## Ag2GaGeSe4 (I-4)
r2SCAN+rVV10 results
intraband plasma frequency: 1.83 eV
RMS Fermi velocity: 2.57 ×10⁵ m/s
interconnect figure of merit ρλ: 38.9 ×10⁻¹⁶ Ω m²
minimum plasma energy ħω_p: 1.31 eV
maximum plasma energy ħω_p: 2.04 eV
best-axis ρλ: 31.5 ×10⁻¹⁶ Ω m²